ordered Cu3Ta0.5Nb0.5Se4 [F-43m]
functional: r²SCAN
average Bader volume of Cu: 15.0 Å^3
average Bader volume of Ta: 14.3 Å^3
average Bader volume of Nb: 14.0 Å^3
average Bader volume of Se: 30.7 Å^3

CsGaZrBr6 [P-31c]
functional: HSE06
computed smallest direct band-gap energy Eg,dir: 2.89 eV
bandgap calculated with spin–orbit coupling (SOC): 2.79 eV

ZrTaC [P3m1]
functional: r²SCAN
intensity reflection coefficient at 450 nm: 42 %
intensity reflection coefficient at 550 nm: 47 %
intensity reflection coefficient at 633 nm: 48 %
intensity reflection coefficient at 650 nm: 47 %

FeCuZn4 [Cmmm]
functional: r²SCAN
Fe 3d electron count per atom (filled states): 7.0
occupied Fe 3d band centre relative to EF: -2.47 eV
Cu 3d electron count per atom (filled states): 9.8
occupied Cu 3d band centre relative to EF: -3.36 eV
Zn 3d electron count per atom (filled states): 10
occupied Zn 3d band centre relative to EF: -7.78 eV

Zr3Co2Ge3 [Cmcm]
functional: r²SCAN
g(EF): 0.58 per eV per atom

ordered Rb2AuI0.5Cl0.5 [P2/m]
functional: r2SCAN+rVV10
electron DOS effective mass: 0.90 m0
NC (300 K): 2.1e+19 per cm³
gap to the next-higher conduction band: 0.05 eV
effective hole mass: 4.5 m0
hole DOS mass mdh: 4.6 m0
300 K effective density of valence-band states NV: 2.4e+20 per cm³

C14H10O2 [P-1]
functional: r2SCAN+rVV10 shifted to the HSE06 gap
refractive index in the long-wavelength limit: 1.91
optical permittivity ε_opt: 3.65
refractive index at a wavelength of 589 nm: 2.01
optical anisotropy Δn in the long-wavelength limit: 0.533
Δn(589 nm): 0.633
Abbe no.: 11

Ba2RuO3 [Immm]
functional: r²SCAN
Vzz(Ba): -6.42 ×10²¹ V/m²
EFG asymmetry parameter η at the Ba site: 0.10
Ba quadrupolar coupling constant CQ (absolute value): 36.6 MHz
highest Ba NQR frequency: 18.4 MHz
Vzz(Ru): 11.7 ×10²¹ V/m²
EFG asymmetry parameter η at the Ru site: 0.25